{"formula": "Re2TeMoO12", "sg": "P4mm", "xc": "SevenNet-0 (machine-learned potential)", "mean atomic volume [Å3/atom]": 14}
{"formula": "CuBiOTe", "sg": "P4/nmm", "case": "+2% biaxial strain in the (100) plane", "xc": "r2SCAN", "mean atomic volume [Å3/atom]": 20}
{"formula": "HfNiRu2Si4", "sg": "Pm", "case": "uniaxial strain ∥ [001]: +1%", "xc": "PBEsol", "mean atomic volume [Å3/atom]": 14}
{"formula": "ordered Sn0.2Si0.8C", "sg": "R3m", "xc": "PET-OMat-S (machine-learned potential)", "mean atomic volume [Å3/atom]": 12}